First-principles data

compound; symmetry; case; functional; remark; result
V_Si near the Al2O3/Si(001) interface; -; 8.6 Å into the silicon beneath its Al2O3-covered top (001) surface (interface 1), position bonded to 4 Si; HSE06; "one site in one model; a nearby site is lower; a lower state of another sort isn't counted; this method missed its lab check"; effective correlation energy U (charge +1) 0.48 eV
rhenium interstitial in amorphous WSi2; -; relaxed from the largest voids, site-averaged; r²SCAN; a learned potential made the glass; "Bader charge of Re (at the easiest hop's saddle) -0.75 e; Bader volume of Re (at the easiest hop's saddle) 18.2 Å³; magnetic moment of Re (at the easiest hop's saddle) 0 μB; distance from Re to its nearest atom (at the easiest hop's saddle) 2.35 Å"
oxidation of the Si–Ge bond in SiGe (modeled by the cluster Si(GeH3)2(OH)-GeH3) by H2O2 combined with HF in aqueous solution; -; microsolvated by 3 additional waters, 1 M etchant with its components preassociated, oxidation via a stepwise route; ωB97M-V/SMD//B3LYP-D4; "this method missed its lab check; a structure keeps a stray imaginary mode; ωB97M-V's barriers for Ge and SiGe are far above those from measured etch rates"; "gas-phase electronic part of the Gibbs energy barrier at 25 °C 34.5 kJ/mol; continuum solvation part of the Gibbs energy barrier at 25 °C 12.0 kJ/mol; zero-point part of the Gibbs energy barrier at 25 °C -5.3 kJ/mol; thermal enthalpy part of the Gibbs energy barrier at 25 °C 2.0 kJ/mol; entropic (-TΔS) part of the Gibbs energy barrier at 25 °C 49.9 kJ/mol"
GaN:Ca (P63mc, [Ca] = 1.2×10²¹ cm⁻³, 2.78% of Ga sites); -; neutral dopants in a periodic supercell, undoped r2SCAN lattice parameters, without SOC; r²SCAN; "not checked against measurements; its carriers are neither clearly free nor bound"; "magnetic moment per dopant 1 μB; magnetic moment on Ca 0.04 μB; magnetic moment on Ca's neighbors 0.46 μB"
ZnInGaO4; R3m, No. 160; substitutional As on the O site (As(O)), 1 × 10²⁰ cm⁻³ defects of charge -1 on oxygen sites surrounded by 1 Ga and 3 Zn, ordered structural model, phonon scattering by carriers ignored, mean over crystal directions; HSE06 (partly with r2SCAN force constants) + T-matrix and Boltzmann transport; "the same calculation in r2SCAN missed its lab check on dopants that give free carriers; the defect's scattering is probably a little low; the change in the bonds probably reaches beyond the atoms calculated; the real, disordered material conducts heat much less well"; "lattice thermal conductivity at 200 K 26.7 W/(m K); lattice thermal conductivity at 400 K 12.9 W/(m K); lattice thermal conductivity at 600 K 8.70 W/(m K)"
gaseous Zr(O)H2; -; name: dihydridooxozirconium; r2SCAN-D4//ωB97X-D3(BJ); -; adiabatic electron affinity 1.44 eV
CHCCH* dissociation into CHC* and CH* on Ir(100); -; -; rev-vdW-DF2; not checked against measurements; reaction energy (each species adsorbed separately) -0.79 eV
a-SiBCN containing 8 at.% H (Si28B24N54C8H10 cell); -; reaction B-N + CH3OH → B-OCH3 + H-N of one molecule with one B-N bond, at one 1.47 Å bond selected for low product energy, attacked B coordinated by 3 N, leaving N by 3 B, B–N–B angles of 96° and 118° to the breaking bond; PBE0-D3(BJ) on r2SCAN+rVV10 geometries; "the glass is a bond-switching model; this glass's gap and easiest reactions may be those of defects"; theoretical gap of the cell at Γ (before the molecule comes) 4.09 eV
Sn-doped monoclinic Hf0.5Zr0.5O2 (P21/c) with 6.25% of cation sites substituted; -; +2% biaxial strain relative to the polar phase's (111) plane, lowest-energy orientation for this phase, one Hf15Zr15Sn2O64 SQS cell; r2SCAN+rVV10; not checked against measurements; energy relative to the polar Pca21 film -7.5 meV per formula unit
outward diffusion of Cl at the Si/Ti-terminated Ti5Si3(0001) surface; -; 2.1 Cl atoms/nm², from its most stable site 2.15 to 4.3 Å deep to that up to 2.15 Å deep; r2SCAN+rVV10 + harmonic transition-state theory on rescaled rev-vdW-DF2 geometries and vibrations; "not checked against measurements; the slab may have a lower magnetic state"; "log10 of the rate constant in s⁻¹ (200 °C) -24.3; log10 of the rate constant in s⁻¹ (300 °C) -17.8; log10 of the rate constant in s⁻¹ (400 °C) -13.3"
SiHCl3(ads) → SiCl3(ads) + H(ads) on C54 TiSi2(111) (Si termination, N(CH3)2 precoverage 3.7 nm⁻²); -; simulation cell of 1.36 nm² in the surface plane; harmonic transition-state theory on RPBE//rev-vdW-DF2; "the barrier may be too high, as the path starts above the reactants' lowest state; the layer rearranges into a higher form than its reference, and a lower one may exist; DFT didn't follow the whole path; may be too fast, as any rise to the separated fragments isn't counted; the reactant is unbound in this method, so this means little"; "log10 of the forward rate constant in s⁻¹ (200 °C) -8.3; log10 of the forward rate constant in s⁻¹ (300 °C) -4.8; log10 of the forward rate constant in s⁻¹ (400 °C) -2.4"
gas-phase protolysis NiH(tmeda)Cl + H2 → NiH2(tmeda) + HCl; -; tmeda: tetramethylethylenediamine; PW6B95-D3(BJ)//ωB97X-D3(BJ); "the same calculation in ωB97M-V missed its lab check on transition metals' reaction enthalpies; a ground state's spin is unsure"; reaction enthalpy at 298 K 139.3 kJ/mol